{"formula": "RbLuMnSe₃", "sg": "Cmcm", "xc": "r2SCAN+rVV10 shifted to the HSE06 gap", "long-wavelength refractive index": 2.29, "clamped-ion dielectric permittivity ε(∞)": 5.25, "real refractive index (589 nm)": 2.43, "birefringence in the long-wavelength limit": 0.189, "double refraction for 589 nm light": 0.265, "Abbe value": 11}
{"formula": "CsK₃Br₄", "sg": "Cmmm", "xc": "r2SCAN+rVV10 shifted to the HSE06 gap", "long-wavelength refractive index": 1.62, "clamped-ion dielectric permittivity ε(∞)": 2.61, "real refractive index (589 nm)": 1.64, "birefringence in the long-wavelength limit": 0.002, "double refraction for 589 nm light": 0.002, "Abbe value": 38}